Calculated properties

1. Sc6ZnIn in P4/mmm: r2SCAN In 5p electron count per atom (filled states) 3.0, centre of gravity of the occupied In 5p states with respect to the Fermi energy -1.87 eV
2. Cd5SeS4 in R3m: r2SCAN+rVV10 Cd 4d electron count per atom (filled states) 10, VBM-referenced center of mass of the occupied Cd 4d partial DOS -7.86 eV, Se 4p electron count per atom (filled states) 5.2, VBM-referenced center of mass of the occupied Se 4p partial DOS -1.94 eV, S 3p electron count per atom (filled states) 5.2, VBM-referenced center of mass of the occupied S 3p partial DOS -2.34 eV
3. MgCoRhGa in F-43m: r2SCAN Ga 4p electron count per atom (filled states) 2.7, centre of gravity of the occupied Ga 4p states with respect to the Fermi energy -3.53 eV
4. BaLa₂Ir in R3m, no. 160: r2SCAN Ba 5p electron count per atom (filled states) 6.0, centre of gravity of the occupied Ba 5p states with respect to the Fermi energy -14.63 eV, La 5d electron count per atom (filled states) 2.1, centre of gravity of the occupied La 5d states with respect to the Fermi energy -2.04 eV, La 4f electron count per atom (filled states) 0.2, centre of gravity of the occupied La 4f states with respect to the Fermi energy -2.39 eV
5. La₅AuGa₂ in I4/mcm, no. 140: r2SCAN La 5d electron count per atom (filled states) 2.2, centre of gravity of the occupied La 5d states with respect to the Fermi energy -1.36 eV, La 4f electron count per atom (filled states) 0.1, centre of gravity of the occupied La 4f states with respect to the Fermi energy -1.05 eV, Au 5d electron count per atom (filled states) 9.5, centre of gravity of the occupied Au 5d states with respect to the Fermi energy -4.69 eV
6. Sr₄Au₂Bi₅ in P2/m, no. 10: r2SCAN+rVV10 Au 5d electron count per atom (filled states) 9.8, centre of gravity of the occupied Au 5d states with respect to the Fermi energy -4.50 eV, Bi 6s electron count per atom (filled states) 1.9, centre of gravity of the occupied Bi 6s states with respect to the Fermi energy -10.77 eV, Bi 6p electron count per atom (filled states) 3.9, centre of gravity of the occupied Bi 6p states with respect to the Fermi energy -2.18 eV
7. Fr3AuSe2 in R-3c: r2SCAN+rVV10 Au 5d electron count per atom (filled states) 9.6, VBM-referenced center of mass of the occupied Au 5d partial DOS -3.19 eV, Se 4p electron count per atom (filled states) 5.1, VBM-referenced center of mass of the occupied Se 4p partial DOS -1.27 eV
8. YZrSi in P4/nmm, no. 129: r2SCAN Y 4d electron count per atom (filled states) 2.0, centre of gravity of the occupied Y 4d states with respect to the Fermi energy -1.79 eV, Zr 4d electron count per atom (filled states) 3.1, centre of gravity of the occupied Zr 4d states with respect to the Fermi energy -1.47 eV, Si 3p electron count per atom (filled states) 3.2, centre of gravity of the occupied Si 3p states with respect to the Fermi energy -2.23 eV
9. Zr₆InSn in P-6m2, no. 187: r2SCAN Sn 5s electron count per atom (filled states) 1.3, centre of gravity of the occupied Sn 5s states with respect to the Fermi energy -8.18 eV, Sn 5p electron count per atom (filled states) 3.0, centre of gravity of the occupied Sn 5p states with respect to the Fermi energy -3.01 eV
10. BaCu₂Bi₂ in P4/nmm, no. 129: r2SCAN+rVV10 Bi 6p electron count per atom (filled states) 4.1, centre of gravity of the occupied Bi 6p states with respect to the Fermi energy -2.78 eV
11. Sc3SBr7 in P3m1: r2SCAN+rVV10 Sc 3d electron count per atom (filled states) 1.6, S 3p electron count per atom (filled states) 4.7, VBM-referenced center of mass of the occupied S 3p partial DOS -1.25 eV, Br 4p electron count per atom (filled states) 5.4, VBM-referenced center of mass of the occupied Br 4p partial DOS -1.74 eV
12. Bi₃IrS₆ in P2₁/m, no. 11: r2SCAN+rVV10 Bi 6s electron count per atom (filled states) 1.9, VBM-referenced center of mass of the occupied Bi 6s partial DOS -10.68 eV, Bi 6p electron count per atom (filled states) 2.3, Ir 5d electron count per atom (filled states) 7.6, VBM-referenced center of mass of the occupied Ir 5d partial DOS -2.85 eV, S 3p electron count per atom (filled states) 4.6
13. Th3Co3Sb4 in I-43d: r2SCAN Th 6d electron count per atom (filled states) 2.9, centre of gravity of the occupied Th 6d states with respect to the Fermi energy -2.67 eV, Th 5f electron count per atom (filled states) 0.6, centre of gravity of the occupied Th 5f states with respect to the Fermi energy -1.50 eV, Co 3d electron count per atom (filled states) 7.9, centre of gravity of the occupied Co 3d states with respect to the Fermi energy -1.59 eV
14. Cu₂MoO₄(SeO₃) in P2₁/c, no. 14: r2SCAN+U+rVV10 Cu 3d electron count per atom (filled states) 9.2, VBM-referenced center of mass of the occupied Cu 3d partial DOS -3.37 eV, Mo 4d electron count per atom (filled states) 3.4, VBM-referenced center of mass of the occupied Mo 4d partial DOS -4.52 eV, Se 4p electron count per atom (filled states) 2.1, VBM-referenced center of mass of the occupied Se 4p partial DOS -4.92 eV
15. AuCrS₂ in R-3m, no. 166: r2SCAN Au 5d electron count per atom (filled states) 9.6, VBM-referenced center of mass of the occupied Au 5d partial DOS -3.16 eV, Cr 3d electron count per atom (filled states) 4.7, VBM-referenced center of mass of the occupied Cr 3d partial DOS -2.39 eV, S 3p electron count per atom (filled states) 4.7, VBM-referenced center of mass of the occupied S 3p partial DOS -3.56 eV
16. Y₂Nb₃Ge₄ in P2₁/c, no. 14: r2SCAN Y 4d electron count per atom (filled states) 2.2, centre of gravity of the occupied Y 4d states with respect to the Fermi energy -2.33 eV, Nb 4d electron count per atom (filled states) 4.3, centre of gravity of the occupied Nb 4d states with respect to the Fermi energy -2.05 eV, Ge 4s electron count per atom (filled states) 1.3, centre of gravity of the occupied Ge 4s states with respect to the Fermi energy -9.00 eV